We ran BEEF-vdW on an Au-for-Cu substitution (site 2 of 3) in monoclinic Cu5CoY6 (space group C2/m) (1 in 10) and found that its ΔE_sub is -1.04 eV.
When a Zr-for-Ta substitution (site 1 of 2) in monoclinic AlMoTa2N2 (space group P21/m) (1 in 8) is calculated with MACE-MPA-0 (machine-learned potential), the ΔE_sub is -1.03 eV.
When a Co-for-Fe substitution (8-fold site) in hexagonal Fe5Ge3 (space group P63/mcm) (1 in 20) is calculated with HSE06, the ΔE_sub is 0.08 eV.
When an Ag-for-Zn substitution in monoclinic ZnRhCa (space group C2/m) (1 in 12) is calculated with r²SCAN+D3(BJ) (remark: doubtful: it includes the strain energy of another functional's geometry), the ΔE_sub is 0.52 eV.
When Hg substituting for In in InSeS (space group P21/c) (1 in 8) is calculated with r²SCAN+D3(BJ), the ΔE_sub is 2.18 eV.
We ran PET-OMat-S (machine-learned potential) on an Ag-for-Mn substitution in phi-Al10Mn3 (1 in 6) and found that its ΔE_sub is 1.53 eV.
We ran r2SCAN on a S-for-O substitution (next to 2 Cu) in orthorhombic CuYO3 (space group Pbcm) (1 in 24) and found that its ΔE_sub is 2.33 eV.
When a Fe-for-Ni substitution in B20 NiSi (space group P213) (1 in 16) is calculated with r2SCAN, the ΔE_sub is -0.32 eV.
We ran PBEsol on a Cr-for-Fe substitution in cubic PdPtFe4 (space group F-43m) (1 in 16) (remark: doubtful) and found that its ΔE_sub is 0.06 eV.
We ran PET-MAD-S 1.6 (machine-learned potential) on a Ga-for-B substitution in trigonal AuNi3YB (space group P-31m) (1 in 6) and found that its ΔE_sub is 1.62 eV.
When a W-for-Zr substitution in orthorhombic TiZr2HfSi8 (space group Amm2) (1 in 8) is calculated with rev-vdW-DF2 (remark: doubtful: it includes the strain energy of another functional's geometry), the ΔE_sub is 2.79 eV.
We ran LDA on a Nb-for-Mg substitution in tetragonal Mg2SiO4 (space group I41/amd) (1 in 8) (remark: doubtful: it includes the strain energy of another functional's geometry) and found that its ΔE_sub is 4.72 eV.
When a Bi-for-Te substitution (next to 4 Cd) in monoclinic Hg2Cd3Se2Te3 (space group Cm) (1 in 9) is calculated with LDA (remark: doubtful: it includes the strain energy of another functional's geometry), the ΔE_sub is 1.70 eV.
We ran r2SCAN on a Si-for-Ge substitution in orthorhombic Ag2MgGeS4 (space group Pmn21) (1 in 4) and found that its ΔE_sub is -1.05 eV.
When a Sb-for-Si substitution in trigonal Al3CuLa3Si2 (space group P31m) (1 in 6) is calculated with PBEsol, the ΔE_sub is -0.38 eV.
We ran LDA on Ge substituting for Ga (next to 1 As and 3 Sb) in InGa3As3Sb (space group P3m1) (1 in 12) (remark: doubtful: it includes the strain energy of another functional's geometry) and found that its ΔE_sub is 0.90 eV.